DFT results

1. tetradymite-type Hf2PTe2 in R-3m: r²SCAN+D3(BJ) computed band gap E_g 0.00 eV